Computed values

Ti2NiAl9 in No. 2
functional: r²SCAN
remark: doubtful: the cell and its end members may not have kept one structure
energy of mixing from NiAl3 and TiAl3 in the C2/m structure: 111.7 meV/atom